Calculated properties

At the r²SCAN level, Rh3PuO6 (Cmmm) shows a N(EF) including spin-orbit coupling of 0.47 per eV per atom.
According to r²SCAN, Bi₄Ti₄Hf (I4/m) has a Fermi-level density of states of 0.53 per eV per atom.